At the HSE06 on r2SCAN geometries level, an In atom (bonded to 5 O; 2.84 Å from the defect) at an O vacancy holding two H (charge +2; as one H on metal and a hydroxyl; the missing O was bonded to 3 In and 1 Ga; nearest metals Ga at 1.9 Å, In at 2.3 Å, In at 2.4 Å, In at 2.6 Å and In at 3.5 Å) in InGaZnO4 (amorphous, low density, 5.53 g/cm³) (remark: such values missed their lab check, which had only other elements; a learned potential made the glass; includes a lasting rearrangement of the glass) shows a nuclear quadrupole interaction constant C_Q(¹¹⁵In) of 115 MHz.